Computed values

[DFT (PBEsol)] Ta3Rh (space group Pm-3n): mean atomic volume = 17 Å³ per atom
[r²SCAN+SOC] tetragonal In2AsN (space group P4/mmm, No. 123), at a pressure of 4 GPa: mean atomic volume = 17 Å³ per atom
[r2SCAN meta-GGA] tetragonal BeAg2PbTe4 (space group I-42m, No. 121): mean atomic volume = 31 Å³ per atom
[vdW-DF3-opt2] rhombohedral MoB3 (space group R-3m, No. 166): DOS near EF (about ±0.2 eV) = 0.118 states/eV per atom
[DFT-LDA] delta-TaNO: total-energy difference E − E_P21/c = 136.7 meV atom⁻¹
[HSE06+BSE] r-BN, +2% biaxial (0001) strain at constant perpendicular cell length: binding energy Eb of the lowest-energy direct exciton = 0.827 eV, optical gap (lowest bright exciton) = 5.015 eV, refractive index at 589 nm including excitonic effects = 2.237; vs experiment: unstrained BN (hexagonal, P63/mmc): exciton binding energy 130 meV; unstrained BN (phase not stated): refractive index 2.117 (at 589 nm, cation coordination 4, mean if anisotropic)
[r²SCAN+rVV10] trigonal ordered Hf0.5Zr0.5STe (space group P-3m1, No. 164) (remark: without LO-TO splitting): highest phonon wavenumber at q = 0 (without LO–TO splitting) = 315 cm-1
[HSE06 hybrid DFT] Ra2YMoO6 (space group Fm-3m), -1.5% biaxial strain in the (001) plane: DOS near EF (about ±0.2 eV) = 0.311 states/eV per atom, strain energy Es = 6.976 meV atom⁻¹, direction-averaged in-plane stress σip (positive for tension) = -5.108 GPa
[MACE-MPA-0 (machine-learned potential)] tetragonal CsMg4PAs2 (space group P4/mmm, No. 123): C44 = 7.38 GPa, ν (Hill average) = 0.227, speed of sound (longitudinal, polycrystalline) = 3.534 km s⁻¹, polycrystalline shear wave velocity = 2.099 km s⁻¹, Debye temperature (elastic) = 231.0 K
[PET-MAD-S 1.6 (machine-learned potential)] tetragonal Pb2GeTe2F2 (space group P-4m2, No. 115): mean atomic volume = 26 Å³ per atom
[r2SCAN meta-GGA] rhombohedral FeIr3 (space group R-3m, No. 166): unit-cell parameter a = 5.390 Å, cell parameter along the c axis = 6.598 Å, crystal density = 18.98 g/cm^3, average distance from each atom to its closest neighbor = 2.694 Å, average distance between Fe and its 12 nearest neighbours = 2.695 Å; vs experiment: FeIr3 (chengdeite, Pm-3m): density 19.3 g/cm³ (X-ray density)
[HSE06 hybrid DFT] Cr7Ge (space group Pm-3), +1% biaxial strain in the (001) plane: calculated band gap = 0.0 eV
[DFT (PBEsol)] monoclinic Ca3Al2As4 (space group C2/c, No. 15) (remark: without LO-TO splitting): highest phonon wavenumber at q = 0 (without LO–TO splitting) = 363 cm-1
[optB88-vdW] monoclinic ordered Ga2Se2.5S0.5 (space group Cm, No. 8) (remark: doubtful: it includes the strain energy of another functional's geometry): formation energy per atom = -0.6 eV/atom
[GFN1-xTB (tight binding)] trigonal In5AlP6 (space group P3m1, No. 156): VRH shear modulus G = 26.08 GPa, Young's modulus (Voigt–Reuss–Hill average) = 69.36 GPa, C11 = 103.5 GPa, C12 = 51.23 GPa, C13 = 43.08 GPa, C33 = 130.3 GPa
[r2SCAN meta-GGA] hexagonal YInS2 (space group P63/mmc, No. 194): mean atomic volume = 26 Å³ per atom
[r2SCAN meta-GGA] Mg2Cd2STe3 (space group Cm), at 1.5 GPa: longest Mg bond length in the first coordination shell = 2.818 Å, relative volume change = -3.242 %
[DFT-LDA] cubic YPdAs (space group F-43m, No. 216): lowest q = 0 optical phonon frequency ν_opt (minus sign if imaginary) = 163.2 cm-1
[DFT (PBEsol)] monoclinic Cd3HgZn2Se6 (space group Cm, No. 8): mean atomic volume = 26 Å³ per atom
[mBEEF] tetragonal BeCu2SiTe4 (space group I-42m, No. 121): harmonic average of the effective mass of holes over crystal directions = 0.232 m0
[HSE06 hybrid DFT] Pd2PtIn3 (space group P-3m1) (remark: doubtful: the cells may differ in a second way, such as a distortion that only some of them made, so their differences needn't come from the stated change): maximum zone-centre phonon frequency ω_max of the modelled cell = 154.5 cm-1
[WC] hexagonal TiCoGe (space group P-62m, No. 189), (0001) plane strained biaxially by +3.6%: magnetic moment = 0.2 μB per atom
[DFT (PBEsol)] GaBP2 (space group P3m1), +1.6% biaxial strain in the (10-10) plane: strain energy Es = 6.524 meV atom⁻¹, direction-averaged in-plane stress σip (positive for tension) = 4.253 GPa
[DFT (PBEsol)] tetragonal CaLaSe2 (space group P4/mmm, No. 123): lowest q = 0 optical phonon frequency ν_opt (minus sign if imaginary) = 79.43 cm-1, phonon-induced electrical resistivity parallel to the basal plane at 300 K = 15.74 μΩ·cm, phonon contribution to the c-axis resistivity at 300 K = 16.88 μΩ·cm, electron-phonon coupling strength λ = 0.208, mean free path of electrons at 300 K = 12.71 nm
[SevenNet-l3i5 (machine-learned potential)] tetragonal Cs2NiBr5 (space group I4mm, No. 107): formation energy per atom = -1.1 eV/atom
[DFT (PBEsol)] rhombohedral NaRhO2 (space group R3m, No. 160): lowest q = 0 optical phonon frequency ν_opt (minus sign if imaginary) = 141.2 cm-1, orientation-averaged phonon thermal conductivity at 300 K = 27.86 W m-1 K-1, phonon thermal conductivity κph in the plane normal to c at 300 K = 38.20 W m-1 K-1, lattice thermal conductivity in the c direction at 300 K = 7.177 W m-1 K-1, directionally averaged lattice thermal conductivity at 300 K without isotope scattering = 27.89 W m-1 K-1
[DFT (PBEsol)] rhombohedral CaLaBiTe (space group R3m, No. 160) (remark: doubtful: the gap is so narrow that the bands may be crossed or inverted): calculated direct gap Eg,dir = 0.754 eV
[optB88-vdW] beta-AuSe, uniaxially strained by +1.5% along [001]: DOS near EF (about ±0.2 eV) = 0.145 states/eV per atom
[r²SCAN+D3(BJ)-ATM+SOC] tetragonal BaMgIn3 (space group I-4m2, No. 119), (001) plane strained biaxially by +1%: mean atomic volume = 29 Å³ per atom
[PBEsol+D3(BJ)] monoclinic ordered BiSeBr0.75Cl0.25 (space group Cm, No. 8) (remark: doubtful: it includes the strain energy of another functional's geometry): formation energy per atom = -0.7 eV/atom
[HSE06 hybrid DFT] InGa4Al3P8 (space group R3m): calculated band gap = 1.7 eV
[DFT-LDA] cubic K2YO6I (space group Fm-3m, No. 225), (001) plane strained biaxially by +2%: calculated band gap = 1.0 eV